Calculated properties

## AuAg in P2₁/m, monoclinic
PBEsol+SOC results
electronic DOS in a window of about ±0.2 eV centered on the Fermi energy: 0.265 states/eV per atom

## Ti2PSb in P63/mmc, -1% uniaxial strain along [11-20]
HSE06 results
electronic DOS in a window of about ±0.2 eV centered on the Fermi energy: 0.270 states/eV per atom
strain-induced change in total energy: 0.798 meV atom⁻¹
stress along the uniaxial loading direction (positive for tension): -1.477 GPa

## La₃Co₂NiSn₃ in P-62m, hexagonal
LDA results
electronic DOS in a window of about ±0.2 eV centered on the Fermi energy: 0.653 states/eV per atom

## Ni₃Ga₂Se₂ in R-3m, rhombohedral
r2SCAN results
electronic DOS in a window of about ±0.2 eV centered on the Fermi energy: 0.511 states/eV per atom

## Nb₅Cu₂ in I4/mmm, tetragonal
r2SCAN results
electronic DOS in a window of about ±0.2 eV centered on the Fermi energy: 0.916 states/eV per atom
second-order elastic constant C11: 218.3 GPa
second-order elastic constant C12: 161.8 GPa
second-order elastic constant C13: 128.3 GPa
second-order elastic constant C33: 273.7 GPa

## Pb4HgSe5 in I4/mmm
PBEsol results
electronic DOS in a window of about ±0.2 eV centered on the Fermi energy: 0.104 states/eV per atom

## CrZn₃ in I4/mmm, tetragonal
r2SCAN results
electronic DOS in a window of about ±0.2 eV centered on the Fermi energy: 0.417 states/eV per atom
near-E_F spin polarization: -16.51 %
largest on-site spin moment: 3.489 μB

## Nb₄Mo₃Ni₂ in P-3m1, trigonal, -2.25% strain along the [1-100] axis, no transverse cell relaxation
r2SCAN results
electronic DOS in a window of about ±0.2 eV centered on the Fermi energy: 1.002 states/eV per atom
strain-induced change in total energy: 7.863 meV atom⁻¹
stress along the uniaxial loading direction (positive for tension): -7.517 GPa